Computed values

Crystal	Symmetry	Method	Result
Cu2ZnSiSe2S2	Pc	DFT-r2SCAN	formation energy -0.59 eV per atom
ordered In₀.₅Ga₀.₅Bi	#115	r2SCAN+rVV10, from the optical spectrum	plasma energy of the free electrons 3.47 eV